DFT results

| Formula | System | Theory | Remark | log10(k_reverse [s⁻¹]) at 125 °C, incl. ZPE | log10(k_reverse [s⁻¹]) at 400 °C, incl. ZPE |
|---|---|---|---|---|---|
| near-interfacial Si DB (back bonds to 2 O and 1 Si) in the SiO2/Si0.75Ge0.25(110) structure with Si0.75Ge0.25 constrained in-plane to the Si lattice | 1.4 Å into the amorphous SiO2 from interface 1, total charge 0, reaction: Si• + H2O → Si-OH + H | r²SCAN + transition-state theory with a kT/h prefactor | one path at one site in one model; the released atom ends up bonded, not free; an end point may not be fully relaxed; more than one step, with one saddle converged; not checked against measurements | 0.1 | 5.5 |
| SiO2 on Si(001) (model 2) | Si dangling bond (backed by three Si, a centre of the Pb family) near the interface, 1.2 Å into the Si from interface 2, total charge 0, reaction: Si-H + HF → Si-F + H2 | r²SCAN + transition-state theory with a kT/h prefactor | one path at one site in one model; the products have a lower arrangement; not checked against measurements | -10.7 | -0.8 |
| near-interface N dangling bond with two Si back bonds for Si3N4 on polar-oriented Al0.25Ga0.75N | 1.8 Å into the amorphous Si3N4 from interface 2, the N face, (000-1), of Al0.25Ga0.75N against Si3N4, total charge 0, reaction: among the atoms of N• + H2, a step that breaks N-H and N-H and forms N-Si, N-H and Si-H | HISS + transition-state theory with a kT/h prefactor | one path at one site in one model; a more direct path may be much lower; the dangling bond's spin starts on another atom; more than one step, with one saddle converged; the products have a lower arrangement; not checked against measurements | 10.1 | 11.5 |
| a regular O atom near the interface of amorphous HfO2 on amorphous InGa3Zn2O8 | 0.9 Å into the amorphous HfO2 from interface 2, total charge +1, reaction: O-H → H on another O, sought towards the channel's middle | HSE06 + transition-state theory with a kT/h prefactor | one path at one site in one model; not checked against measurements | 5.5 | 8.8 |